Simulation summary

When the reaction 1/2 O2(g) → O(surface) on monolayer MoS2, after adsorbing 2.9 O per nm² (1.40 nm² cell) is calculated with rev-vdW-DF2//r2SCAN+rVV10 (remark: not checked against measurements; this coverage is unstable against its neighbours, or a lower structure was missed), the average reaction energy from zero to this coverage is -0.52 eV and the incremental reaction energy, averaged from 0.7 per nm² up to this coverage is -0.51 eV.